Simulation summary

monoclinic VPbTl2O4 (space group P21/m), temperature: 300 / Boltzmann equation in PET-OMat, on a structure that the potential relaxed and DFT didn't / mean phonon thermal conductivity κph at room temperature from the Peierls-Boltzmann equation with a learned interatomic potential: 0.82 W/(m K) / BTE-calculated κ_latt in the direction of easiest heat flow at room temperature (ML interatomic potential): 1.33 W/(m K) / min. principal κL (300 K, BTE, MLIP): 0.39 W/(m K) / κL anisotropy (max/min) at room temperature from the phonon BTE with an ML potential: 3.40 / mean lattice contribution to the thermal conductivity at room temperature with all elements monoisotopic (Boltzmann equation, machine-learnt potential): 0.82 W/(m K) / average phonon broadening relative to mode frequency at room temperature from the BTE with a machine-learning force field: 7.43 %
CuPd3O4 (space group Pmna), temperature: 300 / Boltzmann equation in PET-MAD, on a structure that the potential relaxed and DFT didn't / mean phonon thermal conductivity κph at room temperature from the Peierls-Boltzmann equation with a learned interatomic potential: 36.24 W/(m K) / BTE-calculated κ_latt in the direction of easiest heat flow at room temperature (ML interatomic potential): 39.29 W/(m K) / min. principal κL (300 K, BTE, MLIP): 31.14 W/(m K) / κL anisotropy (max/min) at room temperature from the phonon BTE with an ML potential: 1.26 / mean lattice contribution to the thermal conductivity at room temperature with all elements monoisotopic (Boltzmann equation, machine-learnt potential): 38.44 W/(m K) / average phonon broadening relative to mode frequency at room temperature from the BTE with a machine-learning force field: 0.70 %